Calculated properties

When rhombohedral In3S6Sc (space group R-3) is calculated with PBEsol, the E − E(R3 ordering) is -10.13 meV/atom.